Computed values

vdW-DF3-opt1 run on MoWGe₄ (Cmmm, no. 65) finished: electronic density of states near the Fermi level (within about 0.2 eV) = 0.291 states/eV per atom
WC run on TiZrC₂ (R3̄m, no. 166) finished: electronic density of states near the Fermi level (within about 0.2 eV) = 0.158 states/eV per atom, average vF = 5.375 10⁵ m/s
r2SCAN+SOC run on Hf₂V₂CN₂ (Imm2, no. 44), lattice parameters set to Hf₂Nb₂CN₂ values finished: electronic density of states near the Fermi level (within about 0.2 eV) = 0.542 states/eV per atom
HSEsol run on TiNbRu3Ga (Amm2), -1.5% uniaxial strain along [001] finished: electronic density of states near the Fermi level (within about 0.2 eV) = 0.110 states/eV per atom, energy relative to the unstrained structure = 3.431 meV per atom, stress along the uniaxial loading direction (positive for tension) = -5.192 GPa
DFT (r2SCAN) run on NiCu₃ (Pm3̄m, no. 221) finished: electronic density of states near the Fermi level (within about 0.2 eV) = 0.550 states/eV per atom, average vF = 4.717 10⁵ m/s, directionally averaged bare plasma frequency = 6.233 eV, direction-averaged resistivity scaling figure of merit (ρ0λ) = 7.909 10⁻¹⁶ Ω m²
r2SCAN+D3(BJ) run on In₂Al₂PSb₃ (R3m, no. 160) finished: electronic density of states near the Fermi level (within about 0.2 eV) = 0.031 states/eV per atom
DFT (r2SCAN) run on Ti₄O (Pm3̄m, no. 221) finished: electronic density of states near the Fermi level (within about 0.2 eV) = 0.717 states/eV per atom, directionally averaged bare plasma frequency = 3.958 eV, direction-averaged resistivity scaling figure of merit (ρ0λ) = 11.36 10⁻¹⁶ Ω m²
r2SCAN-L run on CrB₂ (R3̄m, no. 166) finished: electronic density of states near the Fermi level (within about 0.2 eV) = 0.408 states/eV per atom
DFT (r2SCAN) run on CaAuSi (P6̄m2, no. 187), lattice parameters set to SrAuSi values finished: electronic density of states near the Fermi level (within about 0.2 eV) = 0.423 states/eV per atom, average vF = 7.139 10⁵ m/s, directionally averaged bare plasma frequency = 5.239 eV, free-carrier plasma energy in the ab plane = 6.037 eV, Drude plasma frequency for light polarized along c = 3.072 eV, direction-averaged resistivity scaling figure of merit (ρ0λ) = 15.12 10⁻¹⁶ Ω m²
TM run on Ca₂CuO₄ (I4/mmm, no. 139) finished: electronic density of states near the Fermi level (within about 0.2 eV) = 0.357 states/eV per atom
DFT (r2SCAN) run on Si₅C₂Ge₂Sn (R3m, no. 160) finished: electronic density of states near the Fermi level (within about 0.2 eV) = 0.208 states/eV per atom
hybrid DFT (HSE06) run on VNbWC₃ (I4mm, no. 107), uniaxial strain ∥ [100]: +1.5% finished: electronic density of states near the Fermi level (within about 0.2 eV) = 0.354 states/eV per atom, energy relative to the unstrained structure = 3.812 meV per atom, stress along the uniaxial loading direction (positive for tension) = 7.900 GPa
DFT (PBEsol) run on AuGaSe₂ (R3̄m, no. 166) finished: electronic density of states near the Fermi level (within about 0.2 eV) = 0.075 states/eV per atom
rSCAN run on W₃Pd (Pm3̄n, no. 223) finished: electronic density of states near the Fermi level (within about 0.2 eV) = 0.910 states/eV per atom
WC run on TaRh₂Zn (Fm3̄m, no. 225) finished: electronic density of states near the Fermi level (within about 0.2 eV) = 0.746 states/eV per atom, average vF = 2.946 10⁵ m/s
DFT (PBEsol) run on fcc Pt finished: electronic density of states near the Fermi level (within about 0.2 eV) = 1.790 states/eV per atom, average vF = 4.316 10⁵ m/s, directionally averaged bare plasma frequency = 8.863 eV, direction-averaged resistivity scaling figure of merit (ρ0λ) = 3.459 10⁻¹⁶ Ω m²; vs measured: plasma energy = 5.15 eV (fcc, optical)
DFT (PBEsol) run on AuCuIn₄ (P4/mmm, no. 123), biaxial ε∥ = +1%, (110) plane finished: electronic density of states near the Fermi level (within about 0.2 eV) = 0.338 states/eV per atom, energy relative to the unstrained structure = 1.367 meV per atom, direction-averaged in-plane stress σip (positive for tension) = 1.067 GPa
WC run on Nb2Pd2LiAg (Amm2) finished: electronic density of states near the Fermi level (within about 0.2 eV) = 0.777 states/eV per atom
AM05 run on Zr₄AsC₂S (P6̄m2, no. 187), lattice parameters set to Zr₄AsN₂S values finished: electronic density of states near the Fermi level (within about 0.2 eV) = 0.407 states/eV per atom
DFT-LDA run on Cu2InMnSe4 (I-42m) finished: electronic density of states near the Fermi level (within about 0.2 eV) = 0.339 states/eV per atom, spin polarization near the Fermi level = 97.60 %, maximum local spin moment = 3.805 μB
hybrid DFT (HSE06) run on BaPt₂Cd (R3̄m, no. 166) finished: electronic density of states near the Fermi level (within about 0.2 eV) = 0.347 states/eV per atom, average vF = 8.372 10⁵ m/s, Voigt–Reuss–Hill shear modulus = 25.30 GPa, E_Hill = 66.29 GPa, elastic stiffness constant C11 = 140.9 GPa, elastic stiffness constant C12 = 59.13 GPa
hybrid DFT (HSE06) run on Mo₂Al (Fmmm, no. 69) finished: electronic density of states near the Fermi level (within about 0.2 eV) = 0.465 states/eV per atom, average vF = 6.606 10⁵ m/s
rVV10 run on 1T-TaSe₂, uniaxial ε_[112̄0] = +1.6%, ε⊥ = 0 finished: electronic density of states near the Fermi level (within about 0.2 eV) = 0.586 states/eV per atom, average vF = 4.689 10⁵ m/s, energy relative to the unstrained structure = 2.368 meV per atom, stress along the uniaxial loading direction (positive for tension) = 1.923 GPa
r2SCAN+rVV10 run on NiInSn (I4/mmm, no. 139) finished: electronic density of states near the Fermi level (within about 0.2 eV) = 0.345 states/eV per atom
MS-PBEl run on MoPt3 (P4/mmm) finished: electronic density of states near the Fermi level (within about 0.2 eV) = 0.735 states/eV per atom, average vF = 5.517 10⁵ m/s
DFT (r2SCAN) run on IrRuCu₂Al₄ (P3m1, no. 156) finished: electronic density of states near the Fermi level (within about 0.2 eV) = 0.427 states/eV per atom
vdW-DF3-opt1 run on InGeTe₂ (R3̄m, no. 166) finished: electronic density of states near the Fermi level (within about 0.2 eV) = 0.432 states/eV per atom, average vF = 7.252 10⁵ m/s
DFT (PBEsol) run on La₃YS₄ (Cmmm, no. 65) finished: electronic density of states near the Fermi level (within about 0.2 eV) = 0.506 states/eV per atom, Voigt–Reuss–Hill shear modulus = 43.39 GPa, E_Hill = 112.6 GPa, Voigt-Reuss-Hill Poisson ratio ν_VRH = 0.297, polycrystalline longitudinal elastic wave velocity vl = 5.175 km/s, speed of sound (shear waves, polycrystal) = 2.778 km/s
hybrid DFT (HSE06) run on Sr2Ir2AlSi (P4mm), -3% biaxial strain in the (001) plane finished: electronic density of states near the Fermi level (within about 0.2 eV) = 0.542 states/eV per atom
DFT (PBEsol) run on Pt₂Cu₂AsPS₄ (Cm, no. 8), at p = 8 GPa finished: electronic density of states near the Fermi level (within about 0.2 eV) = 0.056 states/eV per atom
DFT (PBEsol) run on Ta3ZrW2C3 (P3m1) finished: electronic density of states near the Fermi level (within about 0.2 eV) = 0.481 states/eV per atom
DFT (PBEsol) run on NbNi₂ (P6/mmm, no. 191), lattice parameters set to MoNi₂ values finished: electronic density of states near the Fermi level (within about 0.2 eV) = 1.214 states/eV per atom, average vF = 3.497 10⁵ m/s, maximum local spin moment = 0.000 μB